First-principles data

rhombohedral Zr3TiN (R-3m, no. 166), titanium-site iron, 1 in 7 | PBEsol | substitution energy E_sub: 0.56 eV
scheelite-type ScVO4, vanadium-site palladium, 1 in 4 | GAM (remark: doubtful: it includes the strain energy of another functional's geometry) | substitution energy E_sub: 9.29 eV
orthorhombic NaNb3O8 (Pmmn, no. 59), niobium-site tantalum (4-fold site), 1 in 12 | PBEsol (remark: doubtful: two programs disagree under PBEsol) | substitution energy E_sub: -0.54 eV
triclinic NaAuPbTe2 (P-1, no. 2), lead-site scandium, 1 in 6 | HSE06 (remark: doubtful: it includes the strain energy of another functional's geometry) | substitution energy E_sub: -1.08 eV
pyrite-type SnO2 (Pa-3), Be substituting for Sn, 1 in 16 | PBEsol | substitution energy E_sub: 3.62 eV
cubic Sr2TiOsO6 (Fm-3m, no. 225), oxygen-site fluorine, 1 in 18 | r2SCAN | substitution energy E_sub: -0.42 eV
tetragonal Sr2CaCu2 (P4/mbm, no. 127), calcium-site lanthanum, 1 in 6 | r2SCAN | substitution energy E_sub: 0.23 eV
YHg3 (P63/mmc), Au substituting for Hg, 1 in 18 | HSE06 | substitution energy E_sub: -0.31 eV
cubic perovskite BaNbO3 (Pm-3m, no. 221), niobium-site tantalum, 1 in 8 | PBEsol | substitution energy E_sub: -0.25 eV
trigonal CoPdCuSn (P3m1, no. 156), cobalt-site aluminum, 1 in 9 | HSE06 (remark: doubtful) | substitution energy E_sub: -2.50 eV
IrO2 (P42/mnm), Ti substituting for Ir, 1 in 8 | r2SCAN (remark: doubtful) | substitution energy E_sub: -6.67 eV
monoclinic Hf2Ta3Nb3C8 (C2/m, no. 12), hafnium-site manganese, 1 in 4 | SevenNet-l3i5 (machine-learned potential) | substitution energy E_sub: 3.70 eV
RhGa4Al (I4/mcm), Sn substituting for Al, 1 in 4 | optB88-vdW (remark: doubtful: it includes the strain energy of another functional's geometry) | substitution energy E_sub: 1.12 eV
trigonal InGaPSb (P3m1, no. 156), antimony-site tellurium, 1 in 9 | r2SCAN+D4 (remark: doubtful) | substitution energy E_sub: 0.29 eV
monoclinic OsSbTe (P2_1/c, no. 14), osmium-site iridium, 1 in 16 | r2SCAN | substitution energy E_sub: -0.34 eV
rhombohedral Ca3PtZn8 (R-3m, no. 166), zinc-site indium (6-fold site), 1 in 32 | PBEsol | substitution energy E_sub: 0.25 eV